r²SCAN+SOC run on tetragonal SrAgLiGe2 (I-4m2, tetragonal), cell parameters taken from SrAgCuGe2 finished: calculated band gap = 0.00 eV
PBEsol run on tetragonal V2Mn (I4/mmm, tetragonal), (110) plane strained biaxially by -0.5% finished: calculated band gap = 0.00 eV